Simulation summary

Within Stillinger-Weber (force field), rhombohedral Cd2Zn5Te7 [R3m] is found to have a shear modulus (Hill average) of 20.54 GPa, a Young's modulus (Hill average) of 54.21 GPa, an elastic constant C11 of 84.48 GPa, an elastic constant C12 of 37.91 GPa, an elastic constant C13 of 32.57 GPa and an elastic constant C33 of 76.19 GPa.
Within DFT (r2SCAN), rhombohedral ordered In0.5Al0.5P0.75Sb0.25 [R3m] (+2% equibiaxial strain in (11-20)) is found to have a volume of 26 Å³/atom.